When a BaPdO$_3$(100) slab (C2/m) (slab thickness = 19.5 Å) is calculated with HSE06, the EA is 1.7 eV. We ran PBEsol on a Rb$_2$HfCl$_6$(0001) slab (R-3) (slab thickness = 11.6 Å) and found that its EA is 2.7 eV. We ran PBEsol on a Ge$_3$Se$_2$Te(010) slab (P2$_1$/m) (slab thickness = 10.1 Å) and found that its EA is 4.4 eV. We ran PBEsol on the (110) surface of MgSiO3 post-perovskite (Cmcm) (10.3 Å film) and found that its EA is 2.7 eV. When the (11-20) surface of LaPbSbO6 (P312) (8.2 Å film) is calculated with PBEsol, the EA is 5.2 eV. When a LiC$_2$HO$_2$(010) slab (P-1) (slab thickness = 14.1 Å) is calculated with r2SCAN+rVV10, the EA is 3.2 eV. When a LaLuO$_3$(11-20) slab (P6$_3$/mmc) (slab thickness = 3.8 Å) is calculated with PBEsol, the EA is 2.0 eV. When the (010) surface of Pb4AsI5 (C2/m) (8.9 Å film) is calculated with r2SCAN, the EA is 3.7 eV.